[HSE] O vacancy near the SiO2/4H-SiC(11-20) interface, 4.9 Å into the amorphous SiO2 from interface 1, at a site bonded to 2 Si (remark: one site in one model; not converged with the cell's size; this method missed its lab check): transition level above valence band of 4H-SiC (+2/0) = 1.46 eV, transition level below conduction band of 4H-SiC (+2/0) = 1.67 eV, transition level above valence band of amorphous SiO2 (+2/0) = 3.76 eV, transition level below conduction band of amorphous SiO2 (+2/0) = 3.71 eV